Simulation summary

Q: What does PET-MAD-S 1.6 (machine-learned potential) give for ordered Cd0.125Hg0.125Zn0.75S in P3m1, no. 156?
A: The formation energy is -0.87 eV/atom.

Task: estimate the r2SCAN+D3(BJ) result for BiSb3S4Te2 in Cm, no. 8 (-2% uniaxial strain along [010]).
Answer: longest distance from Bi to its first shell of neighbours 2.924 Å and mean transverse strain 0.667 %

Task: estimate the HSE06+D3(BJ) result for Ti3S2Se4 in P3m1, no. 156 (-1% biaxial strain in the (0001) plane).
Answer: volume 19.2 Å³/atom

Task: estimate the r2SCAN meta-GGA result for K2BaMnBr6 in P-3m1.
Answer: highest zone-centre vibration of the computed cell 187.0 cm⁻¹ and largest spin moment on one atom 4.612 μB

Q: What does DFT (PBEsol) give for MgHg3RhNi in C2/m, no. 12 (at 8 GPa) (remark: without LO-TO splitting)?
A: The highest zone-center phonon is 357 cm-1.

Q: What does r2SCAN meta-GGA give for ordered Mg0.5Hg0.5SnAsP in C2, no. 5?
A: The formation energy is -0.22 eV/atom.

Task: estimate the DFT-LDA result for HfSnS2Se2 in Cm, no. 8 (-3% uniaxial strain along [001]).
Answer: computed band gap 0.00 eV

Task: estimate the r2SCAN meta-GGA result for Hg3SeTe2 in P6_3mc, no. 186 (remark: without LO-TO splitting).
Answer: highest zone-center phonon 161 cm-1

Q: What does DFT (PBEsol) give for B2AsN in P-4m2, no. 115 (+0.5% biaxial strain in the (001) plane)?
A: The lowest optical phonon at the zone centre (negative if imaginary) is 305.6 cm⁻¹.

Q: What does DFT (PBEsol) give for BaZn2O3 in Immm, no. 71?
A: The lowest optical phonon at the zone centre (negative if imaginary) is 88.59 cm⁻¹.

Task: estimate the SevenNet-l3i5 (machine-learned potential) result for B2CS in I-42d.
Answer: volume 9.0 Å³/atom

Task: estimate the evGW@r2SCAN result for ordered In0.25Ga0.25Al0.5N in C2/m, no. 12.
Answer: computed band gap 3.64 eV

Task: estimate the HSE06 hybrid DFT result for Ca2Ni in I4/mcm, no. 140 (on the lattice of Ca2Rh).
Answer: computed band gap 0.00 eV

Q: What does HISS give for FeCu4S4 in I-42m, no. 121?
A: The density of states within about 0.2 eV of the Fermi level is 0.255 states/eV per atom, the spin polarisation near the Fermi level is 90.96 % and the largest spin moment on one atom is 3.692 μB.

Task: estimate the HISS result for Ba2CdCu in R3m, no. 160 (on the lattice of Ba2AgCu).
Answer: density of states within about 0.2 eV of the Fermi level 0.780 states/eV per atom and mean Fermi velocity 4.128 10⁵ m/s

Q: What does PBEsol+U+D3 give for AgCuAl2O4 in P-6m2, no. 187?
A: The hole mass (harmonic mean over directions) is 3.550 m_e.